[rev-vdW-DF2] CoCl2 on Co/Si-terminated CoSi(100) in the presence of preadsorbed silicon (13.7 × 10¹⁴ atoms/cm²), slab cell with a surface area of 1.17 nm² (remark: it may split as it lands): nearest surface Si distance from adsorbate Co = 2.25 Å, shortest adsorbate-surface Co-Co bond length = 2.62 Å, nearest surface Si distance from adsorbate Cl = 2.21 Å, largest Co-Cl bond length inside the adsorbate = 2.53 Å
[rev-vdW-DF2] CoCl2 adsorbed on the Si-terminated CoSi2(111) surface precovered with 16.1 Si atoms/nm², slab cell with a surface area of 1.12 nm² (remark: it may split as it lands): nearest surface Si distance from adsorbate Co = 2.12 Å, nearest surface Si distance from adsorbate Cl = 2.23 Å, d(Co–Cl) in the adsorbate = 2.35 Å